crystal  case  method  force pulling the Cl back (at 12.07 fs) [eV/Å]  force pulling the Cl back (at 25.04 fs) [eV/Å]  force pulling the Cl back (at 44.82 fs) [eV/Å]  force pulling the Cl back (at 67.36 fs) [eV/Å]  force pulling the Cl back (at 95.19 fs) [eV/Å]
Si(100)-(2×1), with one Cl on each dimer atom  recoil ejection of Cl from the surface, kick 25° from the outward normal at a random open azimuth to the Cl atom, which has 1 Cl-Si bond to the surface and is outermost, 1.18 nm² cell at 0 K, one trajectory after a recoil of 5.119 eV  r2SCAN molecular dynamics  2.61  2.08  1.42  0.48  0.16